First-principles data

With PBEsol on HSE06 geometries, we obtain for a pair made of carbon incorporated on the oxygen sublattice and beryllium incorporated on the gallium sublattice in β-gallium oxide (space group C2/m) (charge state 0, S = 1/2, at the Ga site coordinated by 4 O (mean bond length 1.84 Å) and the O site coordinated by 3 Ga (mean bond length 1.87 Å), approximately C1 symmetry) (remark: this charge is never the stable one) a net spin magnetization summed over all Be sites of 0.07 electrons, a net spin magnetization summed over all C sites of 0.67 electrons, a net spin magnetization summed over all Ga sites of 0.06 electrons and a net spin magnetization summed over all O sites of 0.20 electrons.

Calculations on a pair made of magnesium incorporated on the silicon sublattice and beryllium incorporated on the silicon sublattice in 4H-silicon carbide (space group P63mc) (4H, charge state -1, S = 1/2, hh configuration on the Si sublattice, approx. C1 symmetry) with r2SCAN on HSE06 geometries (remark: may be spin-contaminated) yield a net spin magnetization summed over all Be sites of -0.02 electrons, a net spin magnetization summed over all C sites of 0.93 electrons, a net spin magnetization summed over all Mg sites of 0.07 electrons and a net spin magnetization summed over all Si sites of 0.01 electrons.